First-principles data

half-monolayer (2×1) phase of O in triply coordinated sites on Mo(110), surface Mo atom (bonded to 2 O and 10 Mo, and to O of the adsorbate; 1.1 Å below the adsorbate-free surface's top heavy atom) beside intact adsorbed acetylacetone (enol), surface coverage 0.89 nm⁻² by r²SCAN ΔSCF on r²SCAN+rVV10 geometries (remark: its lab check passed, but had no case like this; at best metastable, as a reacted form is lower) => binding energy E_b of the molybdenum 3d5/2 level with respect to the Fermi energy after calibration to one experimental line 228.40 eV, Mo 3d5/2 core-level shift with respect to the substrate line 0.51 eV, initial-state part of BE(Mo 3d5/2) − BE(substrate Mo 3d5/2) 0.59 eV, final-state contribution to the Mo 3d5/2 core-level shift relative to the substrate peak -0.08 eV